First-principles data

1. bare Mo(110) versus amorphous Si3N4 with 4.3 NH2 and 4.3 NH per nm², initial uptake of MoCl5 after the inhibitor aniline (100 Pa; a layer with a one-molecule gap in each cell wherever it stays), precursor at 10 Pa: transition-state theory on rev-vdW-DF2//r2SCAN+rVV10 (no better than guessing on published processes) (remark: this method missed its lab check on sticking probabilities; first steps on ideal surfaces, not a film's selectivity; one patch of a glass that a learned potential made; the slab has a lower form; this approach missed its lab check on selectivity; uptake on Mo(110) may be too high; uptake on Si3N4 may be too high) lg of the substrate-to-substrate uptake rate ratio, Mo(110) divided by Si3N4, T = 250 °C 0.0, lg of the substrate-to-substrate uptake rate ratio, Mo(110) divided by Si3N4, T = 400 °C 0.5